Computed values

ThFeSi (I41md) / PBE / theoretical VBM–CBM gap: 0.0 eV
LaZnPO (P4/nmm) / HSE06 / theoretical VBM–CBM gap: 1.4 eV [experiment: band gap = 1.5 eV (approximate)]
CsAsF4 (P21) / HSE06 / theoretical VBM–CBM gap: 5.8 eV
RbAlSe2 (I-42d) / DD-r2SCANH with spin-orbit coupling / theoretical VBM–CBM gap: 4.6 eV
LiCuMgS2 (P3m1) / r2SCANh / theoretical VBM–CBM gap: 2.7 eV
AgBeAsO4 (R-3m) / HSE06 / theoretical VBM–CBM gap: 3.7 eV
Cs2TlSbCl6 (Fm-3m) / DD-r2SCANH with spin-orbit coupling / theoretical VBM–CBM gap: 1.9 eV
KScP2O7 (P312), start: r²SCAN / GW (G0W0 from r2SCAN) / theoretical VBM–CBM gap: 8.8 eV
olivine LiScGeO4 / r²SCAN / theoretical VBM–CBM gap: 4.8 eV
sodium disulfate (Na2S2O7) (C2) / PBEsol / theoretical VBM–CBM gap: 4.9 eV
antimony(III) oxide (Sb2O3) (C2/m) / r2SCAN+rVV10 / theoretical VBM–CBM gap: 3.2 eV [experiment: Sb2O3 (senarmontite, Fd-3m): band gap = 4.2 eV]
aluminum niobate (AlNbO4) (P-421m) / GW (G0W0 from r2SCAN) / theoretical VBM–CBM gap: 4.1 eV